DFT results

Compound  Space group  Case  Functional  Density of states within about 0.2 eV of the Fermi level [states/eV per atom]
CoPtSe4  C2/m  freestanding sheet, thickness of 2 layers  rev-vdW-DF2  0.645